DFT results

r2SCAN+rVV10 run on GaN(0001), with OH on three in four of the top Ga atoms and H2O on the rest, reaction OH* + aniline → NHPh* + H2O, 1.05 nm² cell (remark: other bonds change too; the polar slab has an unscreened field; the slab has a lower form) finished: product-state length of the newly formed Ga–N bond = 1.88 Å
PBEsol run on W-doped Σ3 (111)[11̄0] symmetric tilt grain boundary of fcc Rh, one solute per 0.75 nm² of boundary area (remark: the same calculation in r2SCAN missed its lab check) finished: impurity segregation energy from substitutional solution in bulk rhodium, energetically most favourable site (negative if bound) = -0.07 eV
r2SCAN+rVV10 run on α-cristobalite SiO₂(101) surface with 4.9 single silanols/nm², etch step (*O)3SiCl + HF(g) → (*O)2SiClF + *OH (HF breaking the Si-O back bond), cell area 1.63 nm² (remark: charges from the smooth valence density) finished: QTAIM charge of the reacting Si atom in the transition state = 3.18 e, QTAIM charge of the reacting O atom in the transition state = -1.55 e, QTAIM charge of the reacting F atom in the transition state = -0.80 e, QTAIM charge of the reacting H atom in the transition state = 0.70 e
rev-vdW-DF2 run on solid Al(C4H10O)Cl3 (C4H10O has SMILES CCOCC), molecular crystal, space group P21/c, 4 formula units per primitive cell (remark: this method missed its lab check on differences between like compounds; melting and decomposition are ignored; this method overstates metal-organics' vapor pressures, on average over tenfold; this functional's sublimation energies depend on the pseudopotentials) finished: log10 of the 25 °C saturation vapor pressure in Pa = -1.1, log10 of the 50 °C saturation vapor pressure in Pa = 0.2, log10 of the 100 °C saturation vapor pressure in Pa = 2.2, log10 of the 150 °C saturation vapor pressure in Pa = 3.8, T_sub(P_vap = 1 Torr) = 371 K
r2SCAN+rVV10 run on β-Si₃N₄(0001) with NH₂ and NH coverages of 6.0 and 6.0 nm⁻², band of the rock of CH3 bonded to Si (the highest in wavenumber of 4 such; 2 modes per cell) at the reacting site after the step N-H* + SiMe3(NMe2) → N-SiMe2(NMe2)* + CH4, 1.5 nm² surface cell (remark: not checked against measurements; the product may have lower forms) finished: absolute IR intensity A per cell (E-field perpendicular to the surface) = 4.9 km/mol
LAK on r2SCAN geometries run on amorphous In-Zn-O with In:Zn = 1:1, O atom (bonded to 3 In and 1 Zn; 2.37 Å from the defect) at an O vacancy holding one H (charge -1; as H on metal; the missing O was bonded to 3 In and 1 Zn; nearest metals In at 1.7 Å, In at 2.3 Å, In at 2.5 Å, In at 2.5 Å and Zn at 3.5 Å) (remark: such values missed their lab check; a learned potential made the glass; it may ionize in a larger cell; metals trap two of the electrons, and in HSE06 such forms are almost never as stable as charge +1) finished: nuclear quadrupole coupling constant C_Q of ¹⁷O = -2.49 MHz
HSE06 on r2SCAN geometries run on amorphous InGaZnO₄, O atom (bonded to 1 Ga and 3 Zn; 2.48 Å from the defect) at an O vacancy holding two H (charge 0; as two H on metals; the missing O was bonded to 3 In and 1 Ga; nearest metals Ga at 1.7 Å, In at 2.1 Å, In at 2.3 Å, In at 2.6 Å and Zn at 3.4 Å) (remark: such values missed their lab check; a learned potential made the glass) finished: nuclear quadrupole coupling constant C_Q of ¹⁷O = -3.88 MHz
PBEsol run on anatase TiO₂ supercell of 8 formula units with 1 Sr and 2 Ta substituting for Ti, lowest-energy configuration found, zero stress, space group P1 (remark: not checked against measurements) finished: lowest optical phonon frequency ω(Γ) for the 24-atom cell with no LO-TO correction = 41 1/cm, highest optic-mode wavenumber at the Brillouin-zone centre (cell of 24 atoms, LO–TO splitting omitted) = 922 1/cm
r2SCAN run on non-crystalline In–Ga–Zn oxide with [In]:[Ga]:[Zn] = 2:1:3, O atom (bonded to 2 In and 2 Zn; 3.10 Å from the defect) at interstitial H (charge -1; as H on metal; nearest metals In at 1.7 Å, Ga at 2.6 Å, Zn at 2.7 Å, Ga at 2.8 Å and Zn at 3.1 Å) (remark: such values missed their lab check; a learned potential made the glass; usually not the lowest form at this charge; includes a lasting rearrangement of the glass) finished: nuclear quadrupole coupling constant C_Q of ¹⁷O = 2.44 MHz, electric field gradient asymmetry parameter = 0.88
r2SCAN run on InGaZnO4 (R3m) with Nb on 25% of the In sites (3.1×10²¹ cm⁻³), crystal with Ga and Zn in separate layers, periodic array of neutral dopants, at the undoped r2SCAN lattice, site symmetry 3m, no spin-orbit coupling (remark: not checked against measurements; another form is close in energy, and other methods may prefer it; dopant states pin the Fermi level, so the carrier count is an estimate) finished: Nb contribution to the conduction band minimum = 4.4 %, CBM exchange splitting ΔE_ex (minority − majority) = 0.092 eV
transition-state theory on r2SCAN+rVV10 run on O-precovered Ru(0001) (θ = 0.25 ML, hcp hollows, 2×2 structure), reaction H2 → H* + H* (with one H going to the surface's O), 1.01 nm² supercell, gas pressure 10 Pa (remark: this method missed its lab check on barriers; with estimated vibrations) finished: log10 of the first-order pre-exponential factor for reaction of the adsorbed species in s⁻¹ at 250 °C = 12.9, log10 of the first-order rate constant for reaction of the adsorbed species, in s⁻¹, at 250 °C = 1.2
rev-vdW-DF2 run on the reaction SiH2F* → SiH2* + F* on Mo(321) finished: F–Si distance in the transition state, breaking bond = 2.25 Å, imaginary frequency of the transition state (magnitude, rigid slab) = 184 1/cm, net Bader charge on the adsorbate in the activated complex = -0.89 e, zero-point vibrational energy correction to the forward reaction barrier = -0.02 eV
r2SCAN on r2SCAN+rVV10 geometries run on Cl/Si(100)-(2×1) (1 ML, one Cl per dimer atom), surface Si atom (bonded to Cl and 3 Si; 1.9 Å below the adsorbate-free surface's top heavy atom) beside reacted Zr(NMe2)4 (split into C6H18ClN3Zr (with Cl from the slab, with no bond to the surface) and C2H6N (on Si)), coverage 0.85 × 10¹⁴ cm⁻² (remark: other products may be lower; less sure, as electrons probably drifted into a level that the hole pulls down) finished: Bader charge of Si with the core hole (hole charge included) = -0.48 e
rev-vdW-DF2//r2SCAN+rVV10 run on biaxially strained (+3.0%) clean Si(001)-(2×1), reaction Ga (adatom) + Si (top layer) → Ga (top layer) + Si (adatom) (incorporation of an adatom), 2.51 nm² supercell (remark: not checked against measurements; a bare dimer is flat rather than buckled in some state; includes a rearrangement of the surface; on this stretched face a flat dimer may be lower) finished: ΔE of incorporation (negative = energetically favorable) = 0.33 eV
HSE06 (relaxed in HSE06) run on interstitial fluorine in amorphous indium gallium zinc oxide (In:Ga:Zn = 10:1:1), site of a threefold-coordinated fluoride anion at charge -1, F–In distances of 2.16, 2.33 and 2.52 Å, Fermi energy at the conduction band edge, with respect to ½F₂ (remark: a learned potential made the glass; not checked against measurements; one site in one model) finished: E^f (q = -1) = -2.89 eV
r2SCAN run on TaLiO₃ (R3c, rhombohedral), structure type LiNbO₃, compressive load ∥ [101̄0], other σ_ij = 0 finished: stored elastic energy at 12% strain in compression = 121.2 meV/atom, stored elastic energy at 14% strain in compression = 168.6 meV/atom, stored elastic energy at 16% strain in compression = 225.2 meV/atom
r2SCAN run on amorphous Ga-Zn-O with Ga:Zn = 2:1, O atom (bonded to 2 Ga and 1 Zn; 3.56 Å from the defect) at an O vacancy holding one H (charge -1; as H on metal; the missing O was bonded to 3 Ga; nearest metals Ga at 1.4 Å, Ga at 1.6 Å, Ga at 2.2 Å, Ga at 3.4 Å and Zn at 3.4 Å) (remark: not checked against measurements; a learned potential made the glass; metals trap two of the electrons, and in HSE06 such forms are almost never as stable as charge +1; without the cell's charged background, about 0.2 eV higher per unit of positive charge; with the core hole its sign may differ) finished: initial-state O 1s core-level shift (CLS) from the mean O binding energy in the defect-free film = -0.31 eV, initial-state O 1s core-level binding energy shift relative to the same atom in the defect-free structure = 0.02 eV
r2SCAN run on antipolar orthorhombic (Pbca) HfO2 with In on 6.25% of the cation sites and Nb on 6.25% of the cation sites, stress-free, one quasi-random Hf28In2Nb2O64 cell (remark: not checked against measurements) finished: calculated E_g (counting any defect levels) = 3.61 eV
ωB97M-V//r2SCAN+rVV10 run on H2O adsorbed on hydroxylated monoclinic HfO2(-111), with 2.3 terminal OH, 2.3 bridging OH and 2.3 H2O per nm², coverage 0.76 per nm², intact (remark: not checked against measurements) finished: adsorbate binding energy E_b (more negative = stronger binding) = -1.03 eV
HSE06 on r2SCAN geometries run on amorphous In-Ga oxide (In:Ga = 1:5), Ga atom (bonded to 5 O; 3.92 Å from the defect) at interstitial H (charge -1; as H on metal; nearest metals Ga at 1.6 Å, Ga at 2.0 Å, Ga at 2.4 Å, In at 3.1 Å and Ga at 3.2 Å) (remark: such values missed their lab check; a learned potential made the glass; usually not the lowest form at this charge) finished: ⁷¹Ga quadrupolar coupling constant C_Q = -25.0 MHz
transition-state theory on HSE06-D3(BJ)//r2SCAN+rVV10 run on amorphous Ta₂O₅ with 4.7 OH per 100 Å² of surface, HfCl4 adsorbed on a full inhibitor layer of butylphosphonic acid (bound by BuPO3H2 + OH* → PC4H10O3* + H2O; 4.7 per nm²), less one molecule per cell,, 1.27 nm² supercell, gas pressure 10 Pa (remark: not checked against measurements; one patch of a glass that a learned potential made; the reference layer relaxed to a lower form; the slab has a lower form; with estimated vibrations) finished: log10(equilibrium coverage) of the molecularly adsorbed species at 250 °C, as a fraction of sites and with reactions neglected = 0.0
r2SCAN+rVV10 run on one Mo atom on free-standing monolayer h-BN with a single B vacancy, at 6% biaxial tension, where it lands (remark: this method missed its lab check) finished: normal distance to the central plane of the 2D layer = 0.83 Å
r2SCAN + Boltzmann transport with a constant mean free path run on Ni₂Ge (P6₃/mmc, hexagonal), at the r2SCAN equilibrium geometry (remark: this method missed its lab check; the lattice has imaginary phonons at 295 K in one or more functionals) finished: n_H(295 K) from the magnitude of the mean Hall coefficient = 9.18 ×10²² cm⁻³, Hall mobility at 295 K normalized to a 1 nm mean free path = 0.807 cm²/(V s)
ωB97M(2)//PBE0-D3(BJ) run on the gas-phase reaction PH2(OtBu) → PH2 + OtBu (remark: not checked against measurements) finished: DH_298 (bond dissociation enthalpy) = 334.8 kJ/mol